Calculated properties

Within PBEsol ΔSCF on r²SCAN+rVV10 geometries, an N atom (in C3H8N; bonded to 2 C, and to Si of the surface) of the adsorbed product of the step Hf(NEtMe)4 → Hf(NEtMe)3* + NEtMe* on bare Si(100), with buckled dimers (p(2×2)) (coverage 0.85 per nm²) (remark: not checked against measurements; the product may have lower forms) is found to have a binding-energy offset of the N 1s photoemission line from that of N bonded to one Hf and 2 C in Hf(NMeEt)4 gas of 0.18 eV. Within HSE06 on r²SCAN geometries, Ge-doped α-Ga₂O₃ (R-3c) with 6.25% of the Ga sites substituted (2.6×10²¹ cm⁻³) (periodic dopants in the neutral charge state, lattice vectors of the r2SCAN-relaxed undoped host, spin-orbit effects omitted) (remark: this method missed its lab check) is found to have an electron optical mass (pristine host, rigid-band model, same carrier concentration) of 0.513 m₀ and an unscreened intraband plasma energy ħω_p of the dopant-free host with the Fermi level rigidly shifted to the same electron density of 2.64 eV. the reaction ZrBr4* + Al* → ZrBr3* + AlBr* on Al-terminated D023-ZrAl3(110) was studied in RPBE//rev-vdW-DF2 (remark: the saddle is only one stage's, and another may be higher; the barrier may be too low, as DFT didn't follow the whole path; DFT didn't follow the whole path), where its activation barrier from reactants adsorbed at infinite separation equals 0.85 eV. Within r²SCAN molecular dynamics, one impact of a neutral 25 eV Ar atom on GaN(0001), with three Cl for every four top Ga atoms (incident along the normal, aimed at a point 0.1 Å from the highest atom, which is Cl, on a line that passes 0.13 Å from Cl 2.1 Å above the top and 0.40 Å from Ga at the top, slab at 0 K) (remark: the total energy wasn't well conserved; one trajectory, not a mean) is found to have a maximum recoil energy of any N target atom of 1.47 eV, a maximum recoil energy of any Ga target atom of 14.90 eV and a maximum recoil energy of any Cl target atom of 10.25 eV. An O atom (bonded to 2 In and 1 Ga; 2.57 Å from the defect) (the lower in coupling of 2 such) at interstitial H (charge +1; as a hydroxyl; nearest metals In at 2.7 Å, In at 2.7 Å, In at 2.8 Å, Ga at 3.1 Å and In at 3.5 Å) in amorphous oxide of In and Ga in the atomic ratio 3:1 was studied in LAK on r²SCAN geometries (remark: such values missed their lab check; a learned potential made the glass), where its ¹⁷O quadrupolar coupling constant C_Q equals 3.59 MHz. gaseous SiCl3(NH3) (name: amminetrichlorosilicon) was studied in G0W0@ωB97X-D3(BJ)//ωB97X-D3(BJ) (remark: not checked against measurements), where its electron binding energy of occupied level 13, numbered downward from the highest with degenerate levels taken together equals 14.4 eV, its electron binding energy of occupied level 14, numbered downward from the highest with degenerate levels taken together equals 16.8 eV, its electron binding energy of occupied level 15, numbered downward from the highest with degenerate levels taken together equals 17.2 eV, its electron binding energy of occupied level 16, numbered downward from the highest with degenerate levels taken together equals 18.1 eV, its electron binding energy of occupied level 17, numbered downward from the highest with degenerate levels taken together equals 24.7 eV and its electron binding energy of occupied level 18, numbered downward from the highest with degenerate levels taken together equals 25.7 eV. The reaction O-SiH2(NHtBu)* + N2O → O-SiH(NHtBu)(OH)* + N2 (oxidant's insertion; following O-H* + SiH2(NHtBu)2 → O-SiH2(NHtBu)* + tBuNH2; the grafted Si is bonded to one O of the surface) on α-cristobalite SiO2(101) with 4.9 single silanols per nm² (1.63 nm² cell) was studied in HSE06-D3(BJ)//r²SCAN+rVV10 (remark: not checked against measurements; a lower path may exist), where its E_a (from the adsorbed state) equals 2.22 eV, its transition-state energy relative to the separated reactants equals 1.94 eV, its reverse barrier from the adsorbed products equals 6.38 eV and its largest energy rise from any state to any later state along the reaction coordinate, including product desorption equals 2.22 eV. Within r2SCAN, Be solute atom at the Σ3 (111) symmetric tilt grain boundary about [11̄0] in fcc Cu (A = 0.66 nm² per solute) (remark: only its sign was checked against measurements) is found to have a Rice-Wang change in cleavage work per impurity atom (negative when embrittling), impurity at its minimum-energy site on either cleaved surface of 0.02 eV and a change in work of separation per unit area (solute at its most stable site on either fracture surface) of 0.00 J m-2. Within HSE06-D3(BJ)//r²SCAN+rVV10, the reaction N-AlCl2* + NH3 + NH3 → N-AlCl(NH2)* + NH3·HCl (co-reactant's ligand exchange; following N-H* + AlCl3 → N-AlCl2* + HCl; the grafted Al is bonded to one N and two NH2 of the surface) on NH₂/H-terminated AlN(101̄0) (one NH₂ per surface Al, one H per surface N) (simulation cell of area 0.93 nm²) (remark: not checked against measurements) is found to have a co-adsorption energy, both molecules, before reaction (negative = bound) of -0.96 eV. Within HSE06 on r²SCAN+rVV10 geometries, tetragonal (P42/nmc) ZrO2 with S on 6.25% of the anion sites (stress-free, Zr32O60S4 cell) (remark: not checked against measurements; the tetragonal cell is distorted, and is tetragonal only on average) is found to have a computed band gap (counting any defect levels) of 4.01 eV. An O atom (neighbours Zn at 1.91 Å (which has 4 O), Zn at 1.92 Å (4 O), In at 2.09 Å (6 O)) in amorphous oxide of In and Zn in the atomic ratio 1:3 (quenched, defect-free, sample ID 6, 1 eV broadening applied, energy calibrant: measured ZnO peak) was studied in r²SCAN with half a core hole (remark: such values missed their lab check; a learned potential made the glass), where its O K-edge XANES onset energy at σ = 0.25 Mb equals 531.56 eV, its O K-edge XAS centroid (528–548 eV) equals 538.38 eV, its energy position of peak 1 of 2 in the O K-edge X-ray absorption near-edge structure equals 534.0 eV and its O K-edge XAS peak position (peak 2 of 2) equals 536.3 eV. A cobalt-for-titanium substitution (Co_{Ti}) in anatase titanium(IV) oxide (space group I4₁/amd) (charge +1, spin 1, about Cs symmetry, nucleus: Co with 6 O at 1.77 to 1.94 Å, part of the defect and with the most spin) was studied in DD-PBE0 on HSE06 geometries (remark: a lower, rearranged state exists), where its local spin population from Voronoi analysis equals 0.931 electrons.